Simulation summary

Ba4Nb2TeO12 (R3m, No. 160) / r2SCAN shifted to the HSE06 gap / onset of direct absorption at 1 per μm: 4.60 eV / computed onset above band gap: 0.16 eV / onset of direct absorption at 10 per μm: 5.23 eV / direct absorption at 589 nm: 0.00 per μm / efficiency of an ideal solar cell 0.5 μm thick by direct absorption: 0.0 %